First-principles data

Compound	Symmetry	System	Theory	Calculated lowest direct band-gap energy E_dir [eV]	expt.
Mo3WSSe7	Cm	two-dimensional (2D) nanosheet, layer count 1	DFT-PBE	1.496	-
TiO2(010) surface	Pnma	t_film = 3.7 Å	DFT-HSE06	5.192	bulk TiO2 (anatase, I41/amd): smallest direct gap 3.5 eV